Calculated properties

[RPBE on rescaled r2SCAN geometries] OsAl (space group Pm-3m), free-standing 0.81 nm diameter [111] nanowire, 20 atoms per repeat, as Al10Os10, 300 K, current along the wire (remark: not checked against measurements; partly reconstructed from the ideal cut; functionals differ widely on its moments): ballistic conductance = 4.23 G₀, ballistic conductance per cross-sectional area = 0.617 ×10¹⁵ S/m², ratio to the bulk's ballistic conductance per area = 0.456, ratio to the bulk's conductivity (at the same constant relaxation time) = 0.209, share of the ballistic conductance in the majority spin channel = 48 %